Calculated properties

r2SCAN meta-GGA predicts that B diffusion along the Σ3 (110) twist grain boundary in bcc Mo (remark: this method missed its lab check) has a relative energy of substitutional B, referenced to the most stable B state there of 1.03 eV and an energy difference between interstitial B and the most stable state of B there of 0.00 eV.
PBEsol on r2SCAN+rVV10 geometries gives a (001)-oriented ferroelectric KNbO3 film (P4mm) sandwiched between short-circuited iridium-terminated IrAl(001) electrodes (16 cation planes thick, ending in NbO2 below and KO above, CsCl-type IrAl strained to fit the film, abrupt single-domain model, polarized toward the top interface) (remark: the same calculation in HSE06 missed its lab check; the electrode is strained by up to 6.1%; sensitive to the k-mesh; carriers spilled into the film in r2SCAN+rVV10, so barriers and fields reflect a pinned band edge, not the interface) a conduction-band offset from the electrode Fermi level (P away from the interface) of 0.04 eV, a Φn (P pointing toward the interface) of -0.33 eV, an EF − EV at the interface that the polarisation points away from of 1.51 eV and a hole barrier height for polarization directed toward the interface of 1.88 eV.
rev-vdW-DF2 predicts that Co(Me-amd)2 adsorbed on Co/Si-terminated CoSi(100) precovered with 10.2 H per nm² (1.56 nm² cell, Me-amd: N,N'-dimethylacetamidinate) has a net Bader charge of the adsorbate of -0.93 e, an adsorption-induced work function change of -1.56 eV and a highest harmonic wavenumber of the adsorbate of 3076 cm^-1.
ωB97X-D3(BJ) predicts that the transition state of the gas-phase ligand exchange Cu(dmap)2 + SiH(CH3)3 → CuH(dmap) + Si(CH3)3(OCH(CH2N(CH3)2)(CH3)) (doublet path; dmap: 1-dimethylamino-2-propoxide) has an imaginary frequency magnitude of 90 cm^-1, a length of the additional Cu-Si bond between the two reactants of 2.77 Å, a MBO(Cu–Si) for the additional bond between reactants 1 and 2 of 0.29, a Hirshfeld partial charge summed over the first reactant's atoms of 0.20 e and a net spin population (α − β) on the first reactant moiety of 0.91.
r2SCAN meta-GGA gives Ta at the coincidence interface of Rh(111) with N-terminated TiN(111) (substituting on the most compressed Rh site, one solute atom per 1.00 nm², matched at 16:13 surface cells, rotated by 13.9°, TiN strained by -0.4% and -0.4%) (remark: not checked against measurements; an idealized interface, with no sites tried inside the TiN) an E_seg relative to a substitutional site in bulk Rh (negative if bound) of -0.62 eV.
rev-vdW-DF2//r2SCAN+rVV10 gives the reaction 1/2 O2(g) → O(surface) on rearranged bare C54-TiSi2(001) carrying 5.1 adsorbed O per nm² (1.57 nm² surface cell) (remark: not checked against measurements; a rebuilt layer, which a real surface needn't reach) an average reaction energy from zero to this coverage of -4.06 eV and a mean differential reaction energy over the coverage step from 3.8 per nm² to this coverage of -4.01 eV.
r2SCAN+rVV10 gives a shorted capacitor of wurtzite AlN (0001) between RuAl(110) electrodes (8 cation planes thick, CsCl-type RuAl strained to fit the film, abrupt single-domain model, polarized from bottom to top, with one N moved from the film's outermost layer into the electrode at the top interface, one per 83 Å², neutral cell) (remark: not checked against measurements; the electrode is strained by up to 6.2%; an electrode reconstructed) a total-energy change for uptake of that nitrogen atom by the electrode of 2.86 eV, a ΔNe (Bader, defect to bottom electrode's own atoms) of -0.11, an excess Bader electron count due to the defect, summed over the top electrode's own atoms of -0.33, a Bader charge of the shifted N atom of -1.63 e and a penetration depth of the moved N into the electrode, measured from its first metal plane of 2.04 Å.
HSE06 on r2SCAN geometries gives an O atom (bonded to 3 In and 1 Zn; 2.82 Å from the defect) at an O vacancy (charge +2; the missing O was bonded to 3 In and 1 Zn; nearest metals In at 2.0 Å, Zn at 2.4 Å, In at 2.5 Å, In at 2.6 Å and Zn at 3.2 Å) in amorphous indium-zinc oxide (2:1 In:Zn) (remark: such values missed their lab check; a learned potential made the glass) a nuclear quadrupole coupling constant C_Q of ¹⁷O of -1.89 MHz.
r2SCAN ΔSCF on r2SCAN+rVV10 geometries predicts that an Al atom (in C4H13AlN; bonded to 2 H and N, and to 2 O of the surface) of the adsorbed product of the step O-H* + AlH3(NEtMe2) → O-AlH2(NEtMe2)* + H2 on hydroxylated α-Al2O3(0001) (15.3 bridging OH/nm²) (coverage = 0.73/nm2) (remark: its lab check passed, but had no case like this; the product may have lower forms) has an Al 2p3/2 core-level shift with respect to the substrate line of -0.18 eV, an initial-state term of ΔEB(Al 2p3/2) relative to the substrate line of -0.16 eV and a relaxation contribution to the Al 2p3/2 chemical shift with respect to the substrate peak of -0.02 eV.
HSE06 (partly with r2SCAN force constants) + T-matrix gives a Ge-for-C substitution in 4H-SiC (polytype 4H, C h-site, defect charge +2, spin 2S = 2) (remark: not checked against measurements; the defect's scattering is probably a little low; a charged defect's resonance can depend on the cell's size; leaves out scattering by the defect's spin or reorientation; rough, as its electronic state depends on the k-points; the force constants are rough) a lowest resonance frequency of phonon scattering from scattering phase shifts, sharp and broad resonances alike of 2.2 THz.
PW6B95-D3(BJ)//ωB97X-D3(BJ) (ωB97X-V for some structures) gives the gas-phase oxidative addition Ru(C6H6) + HF → RuH(C6H6)F (remark: the same calculation in ωB97M-V missed its lab check on transition metals' reaction enthalpies) a H(products) − H(reactants) at 298 K of -152.4 kJ mol⁻¹.
r2SCAN with half a core hole gives an O atom (neighbours Zn at 1.97 Å (which has 4 O), Zn at 1.97 Å (4 O), Zn at 1.98 Å (4 O), Zn at 2.25 Å (4 O); 2.31 Å from the defect) at an O vacancy (charge 0; the missing O was bonded to 4 Zn; nearest metals Zn at 1.7 Å, Zn at 1.8 Å, Zn at 2.0 Å, Zn at 3.1 Å and Zn at 3.3 Å) in amorphous Ga-Zn oxide (Ga:Zn = 1:2) (remark: such values missed their lab check; a learned potential made the glass) an O K-edge onset energy relative to that of the same atom in the defect-free cell of -0.17 eV and a shift of the intensity-weighted mean energy of the O K-edge absorption vs. the same atom with the defect absent of -0.28 eV.